First-principles data

Calculations on MoO2(NH3)Br* dissociation to MoO2(NH3)* and Br* on the Mo/N termination of β-Mo2N(001) with RPBE//rev-vdW-DF2 (remark: this method puts whole depositions too far uphill) yield an energy of reaction with all species adsorbed separately of -0.43 eV.
Calculations on an O atom (bonded to H and C; donating an H bond to O) of intact adsorbed tBuCOOH on hydroxylated monoclinic HfO2(-111), with 2.3 terminal OH and 2.3 bridging OH per nm² (coverage 0.76 per nm²) with r²SCAN ΔSCF on r²SCAN+rVV10 geometries (remark: not checked against measurements; at best metastable, as a reacted form is lower) yield a core-level O 1s binding-energy shift (relative to O bonded to H and C in gaseous tBuCOOH) of -1.78 eV, an initial-state part of the O 1s shift (relative to O bonded to H and C in gaseous tBuCOOH) of -0.14 eV and a final-state (screening) part of the O 1s shift (relative to O bonded to H and C in gaseous tBuCOOH) of -1.64 eV.
Calculations on perovskite SrHfO3 with 2 Al for Hf and 1 O vacancy in 8 formula units (lowest arrangement found, stress-free, space group Amm2, pseudocubic axes a ≤ b ≤ c, single domain at 0 K and fixed strain) with DFT-LDA (remark: not checked against measurements) yield a dielectric constant along c between fields of ±1 MV/cm of 28.8, an induced polarization ΔP_c (E ∥ c, 1 MV/cm) of 2.46 μC/cm² and a stored energy density at 1 MV/cm along the c axis of 1.23 J/cm³.
With ωB97M-V//ωB97X-D3(BJ), we obtain for gaseous YCl3(OMe2) (name: trichloro(dimethyl ether)yttrium) a Cl 3p AO contribution to the ionized MO (vertical ionization) of 99 % and an rms radius of the orbital vacated by ionization without geometry relaxation of 2.6 Å.
With ωB97X-D3(BJ), we obtain for the gas-phase reaction Al(CH3)3 + Si(NH2)4 → Al(NHSi(NH2)3)(CH3)2 + CH4 (second reactant: a molecular model of an amino group; surface modeled: silicon nitride) an entropy change from separated reactants to the transition state on the singlet potential energy surface at 298 K and 1 bar of -168.3 J/(mol K) and a vibrational zero-point component of Δ‡H on the singlet PES referenced to the separated reactants of -2.5 kJ mol⁻¹.
Calculations on the reaction Ir(EtCp)(cod)(g) + 81/2 O3(g) → Ir(s) + 15 CO2(g) + 81/2 O2(g) + 21/2 H2O(g) (cod: 1,5-cyclooctadiene) with ωB97M-V with measured sublimation enthalpies (remark: this method missed its lab check) yield a change in enthalpy on reaction, ΔH, at 298 K of -163.79 eV.
Calculations on a two-atom system of uncharged N and Fe in free space (energies in the center-of-mass system, collision at zero impact parameter, lowest state found) with scalar-relativistic MP2 (remark: not checked against measurements; far from CCSD(T), as second order isn't enough) yield a classical turning point at 1 eV of 1.171 Å, a classical turning point at 3 eV of 1.130 Å and a classical turning point at 10 eV of 1.030 Å.
With r²SCAN+rVV10//rev-vdW-DF2, we obtain for the surface reaction CHCH(O)CHC_ads → CCHCH(C)O_ads + H_ads on single-crystal Ru(0001) (remark: not checked against measurements) an energy of reaction with all species adsorbed separately of -0.36 eV.